Crystal	Case	Method	Remark	Result
amorphous Ga-Zn oxide (Ga:Zn = 1:5)	O atom (bonded to 1 Ga and 3 Zn; 3.63 Å from the defect) at an O vacancy (charge +2; the missing O was bonded to 2 Ga and 1 Zn; nearest metals Zn at 2.3 Å, Ga at 2.9 Å, Ga at 2.9 Å, Zn at 3.0 Å and Zn at 3.2 Å)	r²SCAN	such values missed their lab check; a learned potential made the glass; includes a lasting rearrangement of the glass	quadrupole coupling C_Q of ¹⁷O -2.60 MHz; field-gradient asymmetry η 0.82
amorphous indium-gallium oxide (1:5 In:Ga)	O atom (bonded to 3 Ga; 2.57 Å from the defect) at an O vacancy holding one H (charge -1; as H on metal; the missing O was bonded to 3 Ga; nearest metals Ga at 2.0 Å, Ga at 2.2 Å, Ga at 2.2 Å, Ga at 3.4 Å and In at 3.5 Å)	HSE06 on r²SCAN geometries	such values missed their lab check; a learned potential made the glass; it may ionize in a larger cell; metals trap two of the electrons, and in HSE06 such forms are almost never as stable as charge +1	quadrupole coupling C_Q of ¹⁷O 6.38 MHz
amorphous gallium-zinc oxide (1:1 Ga:Zn)	O atom (bonded to 2 Ga and 2 Zn; 3.30 Å from the defect) at an O vacancy holding one H (charge -1; as H on metal; the missing O was bonded to 1 Ga and 2 Zn; nearest metals Ga at 1.7 Å, Zn at 2.0 Å, Zn at 2.3 Å, Zn at 2.8 Å and Ga at 3.6 Å)	r²SCAN	such values missed their lab check; a learned potential made the glass; it may ionize in a larger cell; metals trap two of the electrons	quadrupole coupling C_Q of ¹⁷O -1.70 MHz; field-gradient asymmetry η 0.71
amorphous indium-zinc oxide (1:3 In:Zn)	O atom (bonded to 2 In and 2 Zn at 1.96 to 2.28 Å), quenched, defect-free, sample ID 7	r²SCAN	such values missed their lab check; a learned potential made the glass	quadrupole coupling C_Q of ¹⁷O 3.03 MHz; field-gradient asymmetry η 0.78
amorphous InGaZnO4	O atom (bonded to 2 In and 1 Ga; 3.58 Å from the defect) at an O vacancy with one H 4.1 Å away (charge -1; as H on metal; the missing O was bonded to 2 Ga and 1 Zn; the metals nearest to the vacant site are In at 2.0 Å, In at 2.1 Å, In at 2.4 Å, Ga at 2.8 Å and Ga at 3.5 Å)	LAK on r²SCAN geometries	such values missed their lab check; a learned potential made the glass; it may ionize in a larger cell; metals trap two of the electrons, and in HSE06 such forms are almost never as stable as charge +1	quadrupole coupling C_Q of ¹⁷O 3.99 MHz
am-In2O3	O atom (bonded to 4 In; 2.69 Å from the defect) at an O vacancy holding one H (charge +1; as H on metal; the missing O was bonded to 4 In; nearest metals In at 2.0 Å, In at 2.1 Å, In at 2.2 Å, In at 2.9 Å and In at 3.5 Å)	r²SCAN	such values missed their lab check; a learned potential made the glass	quadrupole coupling C_Q of ¹⁷O 3.06 MHz; field-gradient asymmetry η 0.47
amorphous In-Ga oxide (In:Ga = 1:2)	O atom (bonded to 2 In and 1 Ga at 1.86 to 2.12 Å), defect-free, quenched sample 6	r²SCAN	such values missed their lab check; a learned potential made the glass	quadrupole coupling C_Q of ¹⁷O 5.46 MHz; field-gradient asymmetry η 0.08
amorphous In-Ga-Zn oxide (In:Ga:Zn = 2:3:1)	O atom (bonded to 3 Ga at 1.88 to 1.96 Å), defect-free, quenched sample 6	r²SCAN	such values missed their lab check; a learned potential made the glass	quadrupole coupling C_Q of ¹⁷O 6.05 MHz; field-gradient asymmetry η 0.37
amorphous indium-gallium oxide (1:1 In:Ga)	O atom (bonded to 3 Ga at 1.84 to 1.98 Å), quenched, defect-free, sample ID 7	HSE06 on r²SCAN geometries	such values missed their lab check; a learned potential made the glass	quadrupole coupling C_Q of ¹⁷O 4.59 MHz
amorphous indium-zinc oxide (1:2 In:Zn)	O atom (bonded to 4 Zn; 3.16 Å from the defect) at interstitial H (charge -1; as a hydroxyl; nearest metals In at 2.4 Å, Zn at 2.5 Å, Zn at 2.5 Å, In at 2.6 Å and Zn at 3.4 Å)	HSE06 on r²SCAN geometries	such values missed their lab check; a learned potential made the glass; it may ionize in a larger cell; metals trap two of the electrons, and in HSE06 such forms are almost never as stable as charge +1	quadrupole coupling C_Q of ¹⁷O -1.75 MHz
amorphous In-Ga-Zn oxide (In:Ga:Zn = 3:1:1)	O atom (bonded to 2 In, 1 Ga and 1 Zn; 2.74 Å from the defect) at interstitial H (charge -1; as a hydroxyl; nearest metals Ga at 2.5 Å, In at 2.6 Å, In at 2.7 Å, Zn at 2.8 Å and In at 2.8 Å)	r²SCAN	such values missed their lab check; a learned potential made the glass; it may ionize in a larger cell; metals trap two of the electrons, and in HSE06 such forms are almost never as stable as charge +1	quadrupole coupling C_Q of ¹⁷O -2.31 MHz; field-gradient asymmetry η 0.84
amorphous InGaZnO_x (In/Ga/Zn molar ratio 1/1/4)	O atom (bonded to 1 Ga and 3 Zn at 1.88 to 2.40 Å), quenched, defect-free, sample ID 5	r²SCAN	such values missed their lab check; a learned potential made the glass	quadrupole coupling C_Q of ¹⁷O 3.68 MHz; field-gradient asymmetry η 0.79
amorphous indium-gallium oxide (2:1 In:Ga)	O atom (bonded to 2 In and 1 Ga; to 3 In and 1 Ga without the defect; 3.40 Å from the defect) at an O vacancy (charge 0; the missing O was bonded to 4 In; nearest metals In at 1.6 Å, In at 2.2 Å, In at 2.2 Å, In at 2.6 Å and In at 3.6 Å)	HSE06 on r²SCAN geometries	such values missed their lab check; a learned potential made the glass	quadrupole coupling C_Q of ¹⁷O 3.99 MHz
amorphous indium-zinc oxide (1:1 In:Zn)	O atom (bonded to 2 In and 2 Zn; 2.64 Å from the defect) at an O vacancy with one H 3.6 Å away (charge -1; as H on metal; the missing O was bonded to 1 In and 3 Zn; the metals nearest to the vacant site are In at 2.0 Å, Zn at 2.1 Å, In at 2.4 Å, In at 2.6 Å and Zn at 3.1 Å)	r²SCAN	such values missed their lab check; a learned potential made the glass; it may ionize in a larger cell; metals trap two of the electrons, and in HSE06 such forms are almost never as stable as charge +1	quadrupole coupling C_Q of ¹⁷O -1.26 MHz; field-gradient asymmetry η 0.67
amorphous indium-zinc oxide (2:1 In:Zn)	O atom (bonded to 2 In and 1 Zn; 3.88 Å from the defect) at interstitial H (charge -1; as a hydroxyl; nearest metals In at 2.4 Å, In at 2.6 Å, Zn at 2.7 Å, Zn at 2.7 Å and In at 2.8 Å)	HSE06 on r²SCAN geometries	such values missed their lab check; a learned potential made the glass; it may ionize in a larger cell; metals trap two of the electrons, and in HSE06 such forms are almost never as stable as charge +1; the sign means little, as η is near 1	quadrupole coupling C_Q of ¹⁷O -4.33 MHz
amorphous indium-zinc oxide (1:5 In:Zn)	O atom (bonded to 2 In and 2 Zn; 2.84 Å from the defect) at two interstitial H from a split H2 (charge 0; as one H on metal and a hydroxyl; the metals nearest to either H are Zn at 1.6 Å, Zn at 2.4 Å, Zn at 2.5 Å, In at 2.6 Å and In at 2.7 Å)	r²SCAN	such values missed their lab check; a learned potential made the glass; includes a lasting rearrangement of the glass	quadrupole coupling C_Q of ¹⁷O 3.90 MHz; field-gradient asymmetry η 0.80
amorphous InGaZnO_x (In/Ga/Zn molar ratio 3/2/1)	O atom (bonded to 2 In and 1 Ga; 3.54 Å from the defect) at an O vacancy holding one H (charge +1; as H on metal; the missing O was bonded to 1 In, 2 Ga and 1 Zn; nearest metals Ga at 1.9 Å, In at 2.4 Å, Zn at 2.5 Å, Ga at 2.6 Å and Ga at 3.5 Å)	r²SCAN	such values missed their lab check; a learned potential made the glass	quadrupole coupling C_Q of ¹⁷O 2.23 MHz; field-gradient asymmetry η 0.31
amorphous gallium-zinc oxide (5:1 Ga:Zn)	O atom (bonded to 3 Ga at 1.89 to 1.92 Å), quenched, defect-free, sample ID 8	HSE06 on r²SCAN geometries	such values missed their lab check; a learned potential made the glass	quadrupole coupling C_Q of ¹⁷O 6.05 MHz
amorphous InGaZnO_x (In/Ga/Zn molar ratio 5/1/6)	O atom (bonded to 1 In and 3 Zn; 3.49 Å from the defect) at an O vacancy holding one H (charge +1; as H on metal; the missing O was bonded to 3 In and 1 Zn; nearest metals Zn at 2.0 Å, In at 2.3 Å, In at 2.4 Å, In at 2.8 Å and In at 2.8 Å)	r²SCAN	such values missed their lab check; a learned potential made the glass	quadrupole coupling C_Q of ¹⁷O -1.54 MHz; field-gradient asymmetry η 0.76
amorphous InGaZnO_x (In/Ga/Zn molar ratio 1/3/2)	O atom (bonded to 1 In, 2 Ga and 1 Zn; 2.69 Å from the defect) at an O vacancy holding two H (charge +2; as one H on metal and a hydroxyl; the missing O was bonded to 1 Ga and 3 Zn; nearest metals Zn at 1.8 Å, Zn at 1.9 Å, Ga at 2.2 Å, Zn at 2.9 Å and Ga at 3.3 Å)	r²SCAN	such values missed their lab check; a learned potential made the glass; the sign means little, as η is near 1	quadrupole coupling C_Q of ¹⁷O -2.54 MHz; field-gradient asymmetry η 0.99
amorphous gallium-zinc oxide (2:1 Ga:Zn)	O atom (bonded to 1 Ga and 3 Zn; 3.17 Å from the defect) at interstitial H (charge -1; as a hydroxyl; nearest metals Zn at 2.3 Å, Ga at 2.5 Å, Ga at 3.1 Å, Zn at 3.4 Å and Ga at 3.4 Å)	HSE06 on r²SCAN geometries	such values missed their lab check; a learned potential made the glass; metals trap two of the electrons	quadrupole coupling C_Q of ¹⁷O 2.66 MHz
amorphous indium-zinc oxide (5:1 In:Zn)	O atom (bonded to 3 In and 1 Zn; 3.32 Å from the defect) at interstitial H (charge +1; as a hydroxyl; nearest metals In at 2.7 Å, Zn at 2.7 Å, In at 2.8 Å, In at 2.9 Å and In at 3.2 Å)	LAK on r²SCAN geometries	such values missed their lab check; a learned potential made the glass; includes a lasting rearrangement of the glass	quadrupole coupling C_Q of ¹⁷O 2.14 MHz
amorphous In-Ga oxide (In:Ga = 3:1)	O atom (bonded to 4 In; 2.74 Å from the defect) at an O vacancy (charge +2; the missing O was bonded to 3 In; nearest metals In at 2.5 Å, In at 2.6 Å, In at 2.9 Å, Ga at 3.1 Å and In at 3.2 Å)	HSE06 on r²SCAN geometries	such values missed their lab check; a learned potential made the glass; includes a lasting rearrangement of the glass	quadrupole coupling C_Q of ¹⁷O -3.30 MHz
amorphous gallium-zinc oxide (1:2 Ga:Zn)	O atom (bonded to 4 Zn; 3.06 Å from the defect) at interstitial H (charge -1; as H on metal; nearest metals Zn at 1.6 Å, Zn at 1.7 Å, Zn at 2.9 Å, Zn at 3.1 Å and Ga at 3.2 Å)	r²SCAN	such values missed their lab check; a learned potential made the glass; usually not the lowest form at this charge; the sign means little, as η is near 1	quadrupole coupling C_Q of ¹⁷O 2.56 MHz; field-gradient asymmetry η 0.93